First-principles data

3C-silicon carbide, neutral Si vacancy defect, 54-atom cell, Si-rich by WC (remark: doubtful: it includes the strain energy of another functional's geometry) -> defect formation enthalpy ΔH_f 7.61 eV
zirconium disilicide (space group Fddd), (001) surface plane, 4.5 Å film by PBEsol -> γ_surf 1.84 J m-2
ZnGeSn2O6 (space group R3) by MACE-MPA-0 (machine-learned potential) -> C44 52.96 GPa, isotropic Poisson ratio (VRH) 0.346, longitudinal sound velocity v_l (polycrystalline) 5.634 km/s, speed of sound (shear waves, polycrystal) 2.734 km/s, Debye temperature from elastic wave velocities 393.5 K
Pt2GeSi (space group Pmn2_1), (100) surface plane, 5.4 Å film by WC (remark: doubtful: it includes the strain energy of another functional's geometry) -> γ_surf 1.60 J m-2
In9Al2GaTe3Se9 (space group P31m) by PBE+D3(BJ) -> electron band mass 0.09 mₑ
hexagonal gadolinia (space group P-3m1), (0001) surface plane, 6.0 Å film by PBE -> ionization potential 5.86 eV
PtCoSi4 (space group R-3m), (11-20) surface plane, 3.9 Å film by MACE-MPA-0 (machine-learned potential) -> γ_surf 1.35 J m-2
vanadium disulfide (space group P-3m1), ultrathin sheet, 1 layer by PW91 -> work function 5.37 eV